Pt2InSe3 in No. 164 was studied in r2SCAN meta-GGA, where its formation energy from the elements equals -0.52 eV/atom.